First-principles data

ReSSe, sheet by CHGNet 0.3.0 (machine-learned potential) → average in-plane Young's modulus of the sheet 40.55 N/m
calcium dibromide, two-dimensional (2D) nanosheet by SevenNet-0 (machine-learned potential) → average in-plane Young's modulus of the sheet 17.17 N/m
InSe, sheet by PBE → average in-plane Young's modulus of the sheet 45.92 N/m
molybdenum(IV) telluride, two-dimensional (2D) nanosheet by Stillinger-Weber (force field) → average in-plane Young's modulus of the sheet 80.38 N/m
Bi2SnTe4, two-dimensional (2D) nanosheet by PBE → average in-plane Young's modulus of the sheet 70.75 N/m
PbPTe3, two-dimensional (2D) nanosheet by r2SCAN → average in-plane Young's modulus of the sheet 14.60 N/m
WSSe, two-dimensional (2D) nanosheet by PBE → average in-plane Young's modulus of the sheet 127.4 N/m
germanium(II) sulfide, two-dimensional (2D) nanosheet by optB88-vdW (remark: doubtful: it relaxed to a cell whose proportions differ from the given one's by over 8%) → average in-plane Young's modulus of the sheet 25.98 N/m